## amorphous Al<sub>2</sub>O<sub>3</sub> surface bearing 7.2 OH groups per nm², reaction [C2H2N3]H* + MoCl5 → [C2H2N3]MoCl4* + HCl at a full inhibitor layer of 1,2,4-triazole (bound by triazole + OH* → C2H2N3* + H2O; 2.7 per nm²), less one molecule per cell,, 1.11 nm² cell
rev-vdW-DF2//r2SCAN+rVV10 results
remark: not checked against measurements; an unconfirmed saddle; one patch of a glass that a learned potential made; the slab has a lower form
transition-state energy (relative to the separated reactants): 1.41 eV
activation barrier (from the adsorbed state): 2.98 eV

## clean ruthenium (0001) surface, reaction AlMe2(OiPr) → AlMe(OiPr)* + Me* (AlMe2(OiPr) = isopropoxodimethylaluminium) at a full inhibitor layer of bis(dimethylamino)dimethylsilane (bound by SiMe2(NMe2)2 → SiC6H17N2* + ½ H2; 1.9 per nm²), 1.57 nm² cell
optB88-vdW//r2SCAN+rVV10 results
remark: not checked against measurements; from a constrained structure, not a true saddle; the inhibitors move aside, over an unknown barrier; the top may be a constrained point on the way into the layer
transition-state energy (relative to the separated reactants): -0.48 eV

## amorphous SiO<sub>2</sub> surface bearing 4.1 OH groups per nm², reaction O-[C3H9Si]* + Hf(OiPr)4 → O-Hf(OiPr)3* + [C3H9Si]OiPr (Hf(OiPr)4 = tetraisopropoxohafnium) at a full inhibitor layer of (dimethylamino)trimethylsilane (bound by SiMe3(NMe2) + H* → SiC3H9* + C2H7N; 2.8 per nm²), less one molecule per cell,, 1.45 nm² cell
rev-vdW-DF2//r2SCAN+rVV10 results
remark: not checked against measurements; one patch of a glass that a learned potential made; the slab has a lower form; the top may be a constrained point on the way into the layer
transition-state energy (relative to the separated reactants): -0.08 eV

## amorphous Si<sub>2</sub>N<sub>2</sub>O functionalized with NH<sub>2</sub> at 1.7/nm², OH at 3.4/nm² and NH at 3.4/nm², reaction N-H* + BCl3 → N-BCl2* + HCl, 1.18 nm² cell
r2SCAN+rVV10 results
remark: this method missed its lab check on barriers; its edge-sharing tetrahedra may be unusually reactive; one patch of a glass that a learned potential made; the slab has a lower form
transition-state energy (relative to the separated reactants): -0.85 eV

## clean tungsten (110) surface, reaction Hf(MeCp)2Me(OMe) → Hf(MeCp)2(OMe)* + Me* (Hf(MeCp)2Me(OMe) = methoxo(methyl)bis(methylcyclopentadienyl)hafnium) at a full inhibitor layer of butanal (bound by butanal → C4H7O* + ½ H2; 4.0 per nm²), less one molecule per cell,, 1.48 nm² cell
optB88-vdW//r2SCAN+rVV10 results
remark: not checked against measurements; from a constrained structure, not a true saddle; the inhibitors move aside, over an unknown barrier
transition-state energy (relative to the separated reactants): 2.06 eV
activation barrier (from the adsorbed state): 3.37 eV
shift of the transition-state energy by the inhibitor (inhibited less uninhibited surface, each at its best site): 4.47 eV

## HfO<sub>2</sub> glass, reaction Hf-O + NH3 → Hf-NH2 + H-O of one molecule with one Hf-O bond, at one 1.92 Å bond picked for a low transition state and for a low product, with the attacked Hf bonded to 7 O, and the leaving O to 2 Hf at an angle of 113° to the bond
rev-vdW-DF2 on r2SCAN+rVV10 geometries results
remark: barely checked against measurements; a learned potential made the glass; other bonds change too; probably about 0.2 eV too low, to judge by coupled cluster on molecules; the search is unsure in glasses with a metal; the attacked bond doesn't fully break
transition-state energy (relative to the free gas and the empty glass): 0.26 eV

## bare Cu(111), reaction HfCp(NMe2)3 → C11H22HfN3* + H* (by C-H scission; HfCp(NMe2)3 = (cyclopentadienyl)tris(dimethylamido)hafnium) at a full inhibitor layer of 1-hexyne (bound by BuCCH → C6H9* + ½ H2; 6.1 per nm²), 1.48 nm² cell
r2SCAN+rVV10 results
remark: not checked against measurements; a surface atom is drawn up, over an unknown barrier; from a constrained structure, not a true saddle
transition-state energy (relative to the separated reactants): 4.34 eV
activation barrier (from the adsorbed state): 4.83 eV
shift of the transition-state energy by the inhibitor (inhibited less uninhibited surface, each at its best site): 4.99 eV

## model native oxide of Cu: Cu<sub>2</sub>O(100), bridging OH coverage 5.6 per nm², reaction MoCl5 → MoCl4* + Cl*, 1.43 nm² cell
optB88-vdW//r2SCAN+rVV10 results
remark: r2SCAN+rVV10 missed its lab check on barriers; a lower path may exist; a spin crossing wasn't calculated
transition-state energy (relative to the separated reactants): -1.65 eV

## HfSiO<sub>4</sub> glass, reaction Hf-O + NH3 → Hf-NH2 + H-O of one molecule with one Hf-O bond, at one 2.07 Å bond picked as typical, with the attacked Hf bonded to 6 O, and the leaving O to 1 Si and 2 Hf at angles of 100° and 141° to the bond
rev-vdW-DF2 on r2SCAN+rVV10 geometries results
remark: barely checked against measurements; a learned potential made the glass; probably about 0.2 eV too low, to judge by coupled cluster on molecules; the search is unsure in glasses with a metal; the attacked bond doesn't fully break
transition-state energy (relative to the free gas and the empty glass): 1.48 eV
activation barrier (from the molecule's lowest state beside the bond): 1.72 eV

## amorphous SiC:H dielectric whose H atomic fraction is 42% (represented by Si<sub>40</sub>C<sub>44</sub>H<sub>60</sub>), reaction Si-H + H2 → Si-H + H2 of one molecule with one Si-H bond, at one 1.47 Å bond picked for a low transition state, with the attacked Si bonded to 1 H and 3 C, and the leaving H to 1 Si
r2SCAN on r2SCAN+rVV10 geometries results
remark: barely checked against measurements; the glass is a bond-switching model; other bonds change too; probably about 0.2 eV too low, to judge by coupled cluster on molecules
transition-state energy (relative to the free gas and the empty glass): 2.41 eV
activation barrier (from the molecule's lowest state beside the bond): 2.31 eV

## amorphous Si<sub>3</sub>N<sub>4</sub> surface with 4.3 NH<sub>2</sub> nm⁻² and 4.3 NH nm⁻², reaction [C4H11O3Si]* + Ru(tmm)(CO)3 → [C4H11O3Si]Ru(tmm)(CO)2* + CO (Ru(tmm)(CO)3 = tricarbonyl(trimethylenemethane)ruthenium) at a full inhibitor layer of butyltrihydroxysilane (bound by Si(nBu)(OH)3 + NH2* → SiC4H11O3* + NH3; 3.4 per nm²), 1.16 nm² cell
rev-vdW-DF2//r2SCAN+rVV10 results
remark: not checked against measurements; its edge-sharing tetrahedra may be unusually reactive; one patch of a glass that a learned potential made; the slab has a lower form
transition-state energy (relative to the separated reactants): 1.69 eV
activation barrier (from the adsorbed state): 2.15 eV
reaction energy (from the separated reactants to the adsorbed products): 1.44 eV
reaction energy (from the separated reactants to the separated products): 1.52 eV

## clean molybdenum (110) surface, reaction MoO2(acac)2 → MoO2(acac)2* (between the inhibitors; MoO2(acac)2 = bis(acetylacetonato)dioxomolybdenum) at a full inhibitor layer of bis(dimethylamino)dimethylsilane (bound by SiMe2(NMe2)2 → SiC6H17N2* + ½ H2; 2.0 per nm²), 1.54 nm² cell
r2SCAN+rVV10 results
remark: not checked against measurements; the inhibitors move aside, over an unknown barrier; the top may be a constrained point on the way into the layer
transition-state energy (relative to the separated reactants): -0.10 eV

## amorphous organosilicate dielectric (SiCOH) with a CH<sub>2</sub> bridge fraction of 0.25 (model composition Si<sub>32</sub>C<sub>16</sub>O<sub>48</sub>H<sub>32</sub>), reaction Si-C + HCl → Si-Cl + H-C of one molecule with one Si-C bond, at one 1.87 Å bond picked for a low transition state, with the attacked Si bonded to 2 O and 2 C, and the leaving C to 2 H and 2 Si at angles of 109°, 110° and 111° to the bond
r2SCAN on r2SCAN+rVV10 geometries results
remark: barely checked against measurements; the glass is a bond-switching model; probably about 0.2 eV too low, to judge by coupled cluster on molecules
transition-state energy (relative to the free gas and the empty glass): 1.42 eV
activation barrier (from the molecule's lowest state beside the bond): 1.70 eV

## clean platinum (111) surface, reaction Ru(tmm)(CO)3 → C7H5O3Ru* + H* (by C-H scission; Ru(tmm)(CO)3 = tricarbonyl(trimethylenemethane)ruthenium) at a full inhibitor layer of (dimethylamino)trimethylsilane (bound by SiMe3(NMe2) → SiC5H14N* + ½ H2; 1.8 per nm²), 1.67 nm² cell
optB88-vdW//r2SCAN+rVV10 results
remark: not checked against measurements; the inhibitors move aside, over an unknown barrier
transition-state energy (relative to the separated reactants): 1.13 eV
activation barrier (from the adsorbed state): 1.78 eV
shift of the transition-state energy by the inhibitor (inhibited less uninhibited surface, each at its best site): 3.34 eV

## clean (100) surface of TiN, reaction HfCl4 → HfCl4* (between the inhibitors) at a full inhibitor layer of butanal (bound by butanal → C4H7O* + ½ H2; 5.6 per nm²), less one molecule per cell,, 1.78 nm² cell
r2SCAN+rVV10 results
remark: not checked against measurements; the top may be a constrained point on the way into the layer
transition-state energy (relative to the separated reactants): -0.32 eV
activation barrier (from the adsorbed state): 0.13 eV

## amorphous Ta2O5 with 4.7 OH per nm², reaction O-[C3H9Si]* + Hf(NMe2)4 → O-Hf(NMe2)3* + [C3H9Si]NMe2 (Hf(NMe2)4 = tetrakis(dimethylamido)hafnium) at a full inhibitor layer of (dimethylamino)trimethylsilane (bound by SiMe3(NMe2) + H* → SiC3H9* + C2H7N; 3.9 per nm²), less one molecule per cell,, 1.27 nm² cell
ωB97M-V//r2SCAN+rVV10 results
remark: not checked against measurements; from a constrained structure, not a true saddle; one patch of a glass that a learned potential made; the slab has a lower form
transition-state energy (relative to the separated reactants): 0.95 eV
activation barrier (from the adsorbed state): 1.62 eV

## hydrogenated amorphous silicon carbonitride (SiCN:H) with 39% H (modelled as Si36N22C28H54), reaction Si-N + HBr → Si-Br + H-N of one molecule with one Si-N bond, at one 1.77 Å bond picked as typical, with the attacked Si bonded to 1 N and 3 C, and the leaving N to 3 Si at angles of 113° and 119° to the bond
PBE0-D3(BJ) on r2SCAN+rVV10 geometries results
remark: barely checked against measurements; the glass is a bond-switching model; probably about 0.2 eV too low, to judge by coupled cluster on molecules; the highest of 2 saddles
transition-state energy (relative to the free gas and the empty glass): 0.98 eV

## hydroxylated monoclinic ZrO2(-111), with 4.5 bridging OH per nm², reaction [C4H9S]* + HfCl4 → Cl* + [C4H9S]HfCl3 at a full inhibitor layer of butanethiol (bound by BuSH + OH* → C4H9S* + H2O; 3.0 per nm²), less one molecule per cell,, 1.33 nm² cell
ωB97M-V//r2SCAN+rVV10 results
remark: not checked against measurements; from a constrained structure, not a true saddle; the products lie above the transition state; the top may be a constrained point on the way into the layer
transition-state energy (relative to the separated reactants): -1.35 eV

## AlN(0001) with a mixed 3:1 NH<sub>2</sub>:NH<sub>3</sub> termination, one group on every top Al atom, reaction N-H* + MoO2Cl2 → N-MoOCl2(OH)*, 1.00 nm² cell
HSE06-D3(BJ)//r2SCAN+rVV10 results
remark: r2SCAN+rVV10 missed its lab check on barriers; a higher saddle may lie on the way; other bonds change too; the polar slab has an unscreened field
transition-state energy (relative to the separated reactants): -0.61 eV

## hydrogenated amorphous silicon carbon nitride (SiCN:H) with 21 at.% H (model composition Si<sub>46</sub>N<sub>32</sub>C<sub>26</sub>H<sub>28</sub>), reaction Si-C + HF → Si-F + H-C of one molecule with one Si-C bond, at one 2.03 Å bond picked for a low transition state, with the attacked Si bonded to 2 N and 2 C, and the leaving C to 4 Si at angles of 112°, 121° and 131° to the bond
r2SCAN+rVV10 results
remark: barely checked against measurements; the glass is a bond-switching model; this glass's gap and easiest reactions may be those of defects; probably about 0.2 eV too low, to judge by coupled cluster on molecules
transition-state energy (relative to the free gas and the empty glass): 0.16 eV
activation barrier (from the molecule's lowest state beside the bond): 0.30 eV

## amorphous TiO<sub>2</sub> surface bearing 4.1 OH groups per nm², reaction O-H* + TiCl4 → O-TiCl3* + HCl at a full inhibitor layer of butanethiol (bound by BuSH + OH* → C4H9S* + H2O; 2.7 per nm²), less one molecule per cell,, 1.46 nm² cell
rev-vdW-DF2//r2SCAN+rVV10 results
remark: not checked against measurements; a higher saddle may lie on the way; an unconfirmed saddle; one patch of a glass that a learned potential made
transition-state energy (relative to the separated reactants): -0.46 eV
activation barrier (from the adsorbed state): 0.79 eV
shift of the transition-state energy by the inhibitor (inhibited less uninhibited surface, each at its best site): 0.34 eV

## Hf<sub>2</sub>Si<sub>2</sub>O<sub>5</sub>N<sub>2</sub> glass, reaction Hf-N + NH3 → Hf-NH2 + H-N of one molecule with one Hf-N bond, at one 2.06 Å bond picked for a low transition state, with the attacked Hf bonded to 3 O and 2 N, and the leaving N to 4 Hf at angles of 94°, 103° and 136° to the bond
r2SCAN+rVV10 results
remark: barely checked against measurements; a learned potential made the glass; other bonds change too; probably about 0.2 eV too low, to judge by coupled cluster on molecules; the search is unsure in glasses with a metal; the attacked bond doesn't fully break
transition-state energy (relative to the free gas and the empty glass): -0.01 eV
activation barrier (from the molecule's lowest state beside the bond): 1.46 eV